Calculated properties

According to DFT-r2SCAN, ordered Mg0.5Zn0.5S (I-42d) has a net magnetization of 0.00 μB per atom.

According to DFT-r2SCAN, BaBi2O4 (C2/m) has a net magnetization of 0.00 μB per atom.

At the r2SCAN+rVV10 level, vanadium monoboride (Pnma) shows a net magnetization of 0.00 μB per atom.

At the r2SCAN+rVV10 level, distorted 1T-niobium ditelluride shows a net magnetization of 0.00 μB per atom.

According to DFT-r2SCAN, Zr5Sn3C (P63/mcm) has a net magnetization of 0.00 μB per atom.

At the DFT-r2SCAN level, Zn2Sn2AsP3 (C2) shows a net magnetization of 0.00 μB per atom.

According to DFT-r2SCAN, Sc5Ti3N8 (R-3m) has a net magnetization of 0.00 μB per atom.

According to DFT-r2SCAN, barium selenate (Pnma) has a net magnetization of 0.00 μB per atom.